Formula, Symmetry, System, Theory, Remark, Substitution energy [eV]
lautite (CuAsS), "Pnma, No. 62", "Fe atom occupying a Cu lattice site (Fe_Cu), 1 in 8", r²SCAN+rVV10, doubtful: it includes the strain energy of another functional's geometry, 0.38
HgSe, P42/mnm, "In substituting for Hg, 1 in 16", r²SCAN, doubtful, -0.55
molybdenum diphosphide (MoP2), "Cmc2_1, No. 36", "Ru atom occupying a Mo lattice site (Ru_Mo), 1 in 12", GGA-PBEsol, -, 0.80
AlGa3As2Sb2, "Pm, No. 6", "Zn atom occupying a Ga lattice site (Zn_Ga) (site 3 of 3), 1 in 12", GGA-PBEsol, -, 0.45
Sb4Te3, "C2/m, No. 12", "I atom occupying a Te lattice site (I_Te) (site 2 of 3), 1 in 18", HSE06+D3(BJ), doubtful: it includes the strain energy of another functional's geometry, -0.02
Pb7F12Br2, P-6, "Bi substituting for Pb (4-fold site), 1 in 14", GGA-PBEsol, doubtful: the cell's symmetry or starting geometry may have kept it from a lower structure, 1.83
melilite-type MgBa2Ge2O7, -, "Cl atom occupying an O lattice site (Cl_O) (next to 1 Ge), 1 in 14", LDA, doubtful: it includes the strain energy of another functional's geometry, 3.17
SrScPO, Pmc21, "N substituting for O, 1 in 8", MACE-MPA-0 (machine-learned potential), -, 3.89
NbMoRuC (niobium molybdenum ruthenium carbide), "P-6m2, No. 187", "Zr atom occupying a Nb lattice site (Zr_Nb), 1 in 8", HSE06, -, -0.17
Cd5HgTe6 (cadmium mercury telluride), "P1, No. 1", "Bi atom occupying a Cd lattice site (Bi_Cd) (site 4 of 5), 1 in 10", SCAN, doubtful: it includes the strain energy of another functional's geometry, 2.15
CdO, P3m1, "Al substituting for Cd (site 2 of 6), 1 in 24", r²SCAN+D3(BJ), -, -4.91
anti-NiAs-type niobium mononitride, -, "In atom occupying a Nb lattice site (In_Nb), 1 in 18", r²SCAN, -, 4.85
NaAg3HfS4 (sodium silver hafnium sulfide), "P-43m, No. 215", "Ca atom occupying a Na lattice site (Ca_Na), 1 in 4", GGA-PBEsol, -, -0.28
Na2LaBiTe4 (sodium lanthanum bismuth telluride), "P2/m, No. 10", "Zr atom occupying a La lattice site (Zr_La), 1 in 4", optPBE-vdW, doubtful: it includes the strain energy of another functional's geometry, 2.43
1T-silicon ditelluride, -, "C atom occupying a Si lattice site (C_Si), 1 in 9", MS-B86bl, doubtful: it includes the strain energy of another functional's geometry, 3.60
La2Rh3AuSb4, C222, "Zr substituting for La, 1 in 6", r²SCAN+SOC, doubtful: it includes the strain energy of another functional's geometry, 2.70
MgScInS4 (magnesium scandium indium sulfide), "Imma, No. 74", "Cl atom occupying a S lattice site (Cl_S) (next to 1 In, 1 Mg and 2 Sc), 1 in 16", MACE-MPA-0 (machine-learned potential), -, -0.71
1T-tantalum(IV) sulfide, -, "Ni atom occupying a Ta lattice site (Ni_Ta), 1 in 9", rVV10, -, 2.43
PdGeSe3, "C2/m, No. 12", "I atom occupying a Se lattice site (I_Se) (site 1 of 3), 1 in 18", GGA-PBEsol, doubtful: it includes the strain energy of another functional's geometry, 0.53
rock-salt hafnium mononitride, -, "Pt atom occupying a Hf lattice site (Pt_Hf), 1 in 16", r²SCAN, doubtful, 4.84
6H-Ta2Ba4O9, "P6_3/m, No. 176", "H atom occupying an O lattice site (H_O) (5-fold site), 1 in 18", MACE-MPA-0 (machine-learned potential), -, 4.86
Ti-Cu-Al compound TiCuAl, "Amm2, No. 38", "Li atom occupying a Cu lattice site (Li_Cu) (site 2 of 3), 1 in 12", r²SCAN, -, 0.98
InGa5Sb6 (indium gallium antimonide), "P-4m2, No. 115", "Al atom occupying a Ga lattice site (Al_Ga) (site 3 of 3), 1 in 10", HSE06, doubtful: it includes the strain energy of another functional's geometry, -0.06
MnIr2Ga, Fm-3m, "Cu substituting for Mn, 1 in 8", r²SCAN, -, 1.29